First-principles data

hybrid DFT (HSE06) gives Ga23ReB8N32 (space group P1) (remark: the magnetic order is undecided) a maximum local magnetic moment of 0.70 Bohr magnetons and a saturation magnetization of 0.03 T.
r²SCANh predicts that CaY2Co2Si3O12 (space group I41/acd) has a maximum local magnetic moment of 2.62 Bohr magnetons, a saturation magnetization of 0.00 T and an energy advantage of parallel spin alignment over the best alternative arrangement of -1 meV per magnetic atom.
DFT (r2SCAN) gives TiVO4 (space group Pca21) a maximum local magnetic moment of 0.70 Bohr magnetons, a saturation magnetization of 0.19 T and an energy advantage of parallel spin alignment over the best alternative arrangement of 3 meV per magnetic atom.
DFT (r2SCAN) gives Fe3Ir2Ga (space group Immm) a maximum local magnetic moment of 3.14 Bohr magnetons, a saturation magnetization of 1.43 T, a magnitude of the spin polarisation P at the Fermi energy of 34 % and an energy advantage of parallel spin alignment over the best alternative arrangement of 27 meV per magnetic atom.
r²SCAN+U gives CaMo2O4 (space group Fd-3m) a maximum local magnetic moment of 1.77 Bohr magnetons, a saturation magnetization of 0.00 T and an energy advantage of parallel spin alignment over the best alternative arrangement of -81 meV per magnetic atom.
DFT (r2SCAN) gives PrCoGe (space group P4/nmm) (remark: 4f moments left out) a maximum local magnetic moment of 1.51 Bohr magnetons, a saturation magnetization of 0.00 T, a magnitude of the spin polarisation P at the Fermi energy of 0.00 % and an energy advantage of parallel spin alignment over the best alternative arrangement of -37 meV per magnetic atom.
r²SCAN+U predicts that Li2FeO3 (space group C2/m) has a maximum local magnetic moment of 3.24 Bohr magnetons, a saturation magnetization of 0.00 T and an energy advantage of parallel spin alignment over the best alternative arrangement of -59 meV per magnetic atom.
DFT (r2SCAN) gives cubic Laves phase LuCo2 a maximum local magnetic moment of 1.50 Bohr magnetons, a saturation magnetization of 0.58 T, a magnitude of the spin polarisation P at the Fermi energy of 69 % and an energy advantage of parallel spin alignment over the best alternative arrangement of 63 meV per magnetic atom.
r²SCAN+rVV10 gives Rh2Ga3As4 (space group P-4m2) (remark: the magnetic order is undecided) a maximum local magnetic moment of 0.28 Bohr magnetons, a saturation magnetization of 0.04 T, a magnitude of the spin polarisation P at the Fermi energy of 11 % and an energy advantage of parallel spin alignment over the best alternative arrangement of 0.0 meV per magnetic atom.
DFT (r2SCAN) predicts that Mn2AlSiAs4 (space group I-4) has a maximum local magnetic moment of 4.13 Bohr magnetons, a saturation magnetization of 0.57 T, a magnitude of the spin polarisation P at the Fermi energy of 100 % and an energy advantage of parallel spin alignment over the best alternative arrangement of 18 meV per magnetic atom.
DFT (r2SCAN) gives Zr2Fe3Ni (space group Pmma) (remark: the magnetic order is undecided) a maximum local magnetic moment of 2.56 Bohr magnetons, a saturation magnetization of 0.76 T, a magnitude of the spin polarisation P at the Fermi energy of 22 % and an energy advantage of parallel spin alignment over the best alternative arrangement of 2 meV per magnetic atom.
DFT (r2SCAN) predicts that Cs2Ba4Sc20Hf2Ge6N17 (space group Immm) (remark: the magnetic order is undecided) has a maximum local magnetic moment of 0.07 Bohr magnetons, a saturation magnetization of 0.02 T and a magnitude of the spin polarisation P at the Fermi energy of 16 %.
r²SCAN+rVV10 gives CsNd8Co8Si8 (space group Cmmm) (remark: 4f moments left out) a maximum local magnetic moment of 0.73 Bohr magnetons, a saturation magnetization of 0.00 T, a magnitude of the spin polarisation P at the Fermi energy of 0.00 % and an energy advantage of parallel spin alignment over the best alternative arrangement of -12 meV per magnetic atom.
r²SCAN+U+rVV10 gives Mn3O2(TeO3)2 (space group C2/m) (remark: the magnetic order is undecided) a maximum local magnetic moment of 4.10 Bohr magnetons, a saturation magnetization of 0.33 T and an energy advantage of parallel spin alignment over the best alternative arrangement of -44 meV per magnetic atom.
DFT (r2SCAN) gives Nb2V2N5 (space group I41/a) a maximum local magnetic moment of 0.79 Bohr magnetons, a saturation magnetization of 0.00 T, a magnitude of the spin polarisation P at the Fermi energy of 0.00 % and an energy advantage of parallel spin alignment over the best alternative arrangement of -41 meV per magnetic atom.
DFT (r2SCAN) gives Fe3CuAl4 (space group P4/mmm) (remark: the magnetic order is undecided) a maximum local magnetic moment of 2.48 Bohr magnetons, a saturation magnetization of 0.27 T, a magnitude of the spin polarisation P at the Fermi energy of 33 % and an energy advantage of parallel spin alignment over the best alternative arrangement of -64 meV per magnetic atom.